Calculated properties

According to DFT (r2SCAN), a thin film exposing the (0001) face of Fe₇Ni₂ (about 7 Å thick ({111} on the underlying cubic axes), with Ru for the outermost Fe) has a DOS within ~0.2 eV of E_F of 0.685 states/eV per atom, an electron spin polarization in an energy window around E_F of -48.69 % and a max. atomic spin moment m_s of 3.046 μB.
According to DFT (r2SCAN), Sr replacing K in Rb₄K₂Fe₂O₅ (Cm) (1 in 4) (remark: doubtful: the moment doesn't fit the electron count, so bands are partly filled on this k-mesh) has a net spin magnetic moment per cell of 0.608 μB and a max. atomic spin moment m_s of 3.427 μB.
At the AM05 level, a thin film exposing the (100) face of YMn₂GeSi (about 8 Å thick, with Re for the outermost Mn) shows a WF of 4.15 eV.
According to DFT-PBEsol, Hf₅Al (P6̄2m) has a DOS within ~0.4 eV of E_F of 0.781 states/eV per atom.
At the DFT-PBEsol level, V₂W (C2/m) shows a θ_D^el of 367.2 K.
At the DFT (r2SCAN) level, SrIr₂Si₂ (P4/nmm) shows a cell volume per atom of 17.6 Å3/atom.
At the DFT (r2SCAN) level, BaIr4In6 (I-42m) shows a DOS within ~0.4 eV of E_F of 0.625 states/eV per atom.
At the DFT (LDA) level, Bi replacing Mo in MoO₃-II (25% Bi) (remark: doubtful: differences from other cells or methods may come from unequal k-meshes, smearings or other settings) shows a max. atomic spin moment m_s of 0.470 μB.
At the optB88-vdW level, Ir replacing Mg in antifluorite Mg₂Ge (Fm3̄m) (1 in 32) (remark: doubtful: the moment doesn't fit the electron count, so bands are partly filled on this k-mesh) shows a net spin magnetic moment per cell of 1.468 μB and a max. atomic spin moment m_s of 0.460 μB.
According to DFT (r2SCAN), a (100)-oriented surface of Rb₂PtAs₂ (Cmcm) (6.6 Å film) has a computed band-gap energy of 0.60 eV.
According to r2SCAN+D3(BJ), TaMoS₃Te (P2/m) has a DOS within ~0.4 eV of E_F of 0.449 states/eV per atom.
At the r2SCAN+D3(BJ)-ATM level, InAlTe₃ (Cc) shows an effective mass of electrons of 0.27 m₀.
At the DFT (r2SCAN) level, NaAcPb₂S₄ (I4/mmm) shows a cell volume per atom of 26.8 Å3/atom.
At the DFT (LDA) level, a (100)-oriented surface of SrRu₂GeAs (I4mm) (8.5 Å film) shows a WF of 4.22 eV.
According to r2SCAN+D4, a neutral Ga vacancy (site 5 of 5) in InGa5AlSb7 (Cm) (28-atom cell, from the pure elements) (remark: doubtful) has a formation enthalpy of 2.55 eV.
At the SG4 level, a (112̄0)-oriented surface of Pb₂SnSTe₂ (P3̄m1) (8.8 Å film) (remark: doubtful: it includes the strain energy of another functional's geometry) shows a surface energy per unit area of 0.32 J/m^2.
According to sX-LDA, ZnCdSn₂Sb₄ (I4̄) has a computed band-gap energy of 0.21 eV.
According to SCAN+rVV10, a neutral Si-on-Cu antisite defect in BaCuSi (P2₁3) (24-atom cell, from the pure elements) (remark: doubtful: it includes the strain energy of another functional's geometry) has a formation enthalpy of -0.14 eV.
According to DFT (LDA), a thin film exposing the (111) face of Cs₂MnBr₆ (about 12 Å thick (on the ordered crystal's own axes)) has a magnetization M of 0.33 μ_B/atom.
At the DFT-PBEsol level, a (001) film of Sc2GaSn3 (about 8 Å thick (on the ordered crystal's own axes), with Ge for the outermost Sn) shows a WF of 4.13 eV.
At the MS1 level, Ag₄TeSeS₆ (P1) (remark: doubtful: it includes the strain energy of another functional's geometry) shows a ΔE_f of 0.04 eV/atom.
At the PBEsol+DMFT level, Pb replacing Fe in tetragonal Fe₂B (1 in 16) shows a maximum PM-phase persistent d-shell moment of 1.412 μB and a maximum short-time (τ = 0) d-shell moment of 2.172 μB.
According to DFT-PBEsol, MnSn₄Se₅ (I4) has a cell volume per atom of 25.1 Å3/atom.
According to DFT (r2SCAN), a neutral vacancy on the Si sublattice (site 7 of 8) in SnSi₈C (Cm) (30-atom cell, from the pure elements) (remark: doubtful: a reported test of magnetic order or of stability may not show what is said of it) has a formation enthalpy of 1.06 eV.